Crystal; Symmetry; System; Method; Remark; Result
ZnMgSi₂Sb₃P; P1; +0.8% uniaxial strain parallel to [001]; PET-MAD-S 1.6+D3(BJ) (machine-learned potential); without LO-TO splitting; maximum zone-center phonon frequency (no LO-TO splitting) 429 cm^-1
Co₃KCs₂Se₆; C2/m; -; B1WC; -; computed Eg 1.6 eV
ZrSc₄O₄; I4/m; -; OFR2; doubtful: it includes the strain energy of another functional's geometry; heat of formation -2.6 eV per atom
MnFeZn4; P4/mmm; +1.6% uniaxial strain along [100], other dimensions held; PBEsol+DMFT; -; "largest paramagnetic-state d-shell local moment at long times 3.211 μ_B; maximum instantaneous local moment of a d shell 3.411 μ_B"